DFT results

- BaAu₂S₂ (I4₁/amd): r2SCAN E_f -1.10 eV per atom